Simulation summary

Q: What does r2SCAN+rVV10 give for an isolated slab with 8 metal-atom layers built from bulk ferroelectric Pca21 Hf0.5Zr0.5O2 in the (101) orientation ([001] polar axis, Hf and Zr on alternating atomic planes, HF adsorbed on both surfaces at 3 per 37 Å² each) (remark: not checked against measurements; it may have no barrier to the lower form; only metastable)?
A: The ratio of mid-film to bulk polar displacement along the bulk polar direction is 58 %, the magnitude of the in-plane relative cation–anion displacement in the middle of the slab is 0.170 Å and the surface-normal component of the polar displacement at mid-thickness (cations vs. anions, toward the positive face) is 0.064 Å.